Simulation summary

Crystal, Case, Method, Remark, Result
unpassivated Si(100) reconstructed into asymmetric dimers with p(2×2) periodicity, "band of the rock of CH3 bonded to Si (the highest in wavenumber of 3 such; 3 modes per cell) at the reacting site after the step SiMe3(NMe2) → SiMe3* + NMe2*, slab model with a cell area of 1.2 nm²", r²SCAN+rVV10, "not checked against measurements; this method's intensities are noisy on Si and Ge, and weak ones by twofold or more; the product may have lower forms", "infrared intensity I⊥ (per cell, field perpendicular to the surface plane) 57 km/mol"
amorphous SiO2 with 4.1 OH per nm², "band of the O-H stretch of hydrogen-bonded OH bonded to Si (one mode per cell) at the reacting site after the step O-H* + O-SiH3* → (O)2SiH2* + H2 (earlier: SiH3(NiPr2) binds at O-H and loses NiPr2 as HNiPr2), 1.5 nm² cell", PBEsol, "not checked against measurements; one small patch, and a learned potential made the glass; the product may have lower forms", "infrared intensity I⊥ (per cell, field perpendicular to the surface plane) 0.2 km/mol"
"NH2/NH-terminated β-Si3N4(0001) (6.0 NH2 nm⁻², 6.0 NH nm⁻²)", "band of the Si-N stretch of NH2 bonded to Si (mixed with the motion of the slab's own bonds; one mode per cell) at the reacting site after the step N-MoF5* + NH3 → N-MoF4(NH2)* + HF (earlier: MoF6 binds at N-H and loses F as HF; one surface proton had also moved), slab model with a cell area of 1.5 nm²", PBEsol, "not checked against measurements; the product may have lower forms; less sure, as it couples to atoms that were held", "infrared intensity I⊥ (per cell, field perpendicular to the surface plane) 16 km/mol"
OH-terminated α-Al2O3(0001) with 15.3 bridging OH nm⁻², "band of the O-H stretch of hydrogen-bonded OH bonded to two Al (the higher in wavenumber of 2 such; one mode per cell) at the reacting site after the step O-H* + Hf(MeCp)2Me(OMe) → O-Hf(MeCp)2(OMe)* + CH4, slab model with a cell area of 1.4 nm²", PBEsol, "not checked against measurements; the product may have lower forms; rough, from few k-points", IR intensity per cell summed over both in-plane directions 160 km/mol